{"compound": "In₂GaAl₃P₆", "space_group": "Cm", "system": "uniaxial strain ∥ [010]: -2%", "method": "GGA-PBEsol", "total energy per atom referenced to zero strain [meV/atom]": 3.157, "uniaxial stress (tension positive) [GPa]": -2.296}